Formula; Symmetry; Functional; Remark; Result
AuSbSSe; R3m; LDA (VWN); -; "density of states N(E) averaged over approximately E_F ± 0.2 eV 0.711 states/eV per atom; average band velocity magnitude at E_F 4.142 10⁵ m/s"
WC (tungsten monocarbide); P63mc; PBEsol; -; density of states N(E) averaged over approximately E_F ± 0.2 eV 0.415 states/eV per atom
VCrP2; P-3m1; PBE; -; "density of states N(E) averaged over approximately E_F ± 0.2 eV 0.468 states/eV per atom; average band velocity magnitude at E_F 3.085 10⁵ m/s"
IrNiCu4Ga4; P4mm; PBEsol; doubtful: the k-mesh, or the interpolation on it, may be too coarse; density of states N(E) averaged over approximately E_F ± 0.2 eV 0.426 states/eV per atom